Simulation summary

Within optB88-vdW, B2 NiAl (space group Pm-3m) (+2.25% shear strain between [001] and [110]) is found to have a density of states within about 0.2 eV of the Fermi level of 0.412 states/eV per atom, a mean Fermi velocity of 7.144 10⁵ m/s, an energy relative to the unstrained cell of 2.153 meV/atom and a shear stress of 2.544 GPa.
Within LDA, wurtzite MgSe (+1.5% uniaxial deformation along [112̄0], cell otherwise fixed) is found to have an energy relative to the unstrained cell of 1.263 meV/atom and a uniaxial stress, positive in tension of 1.074 GPa.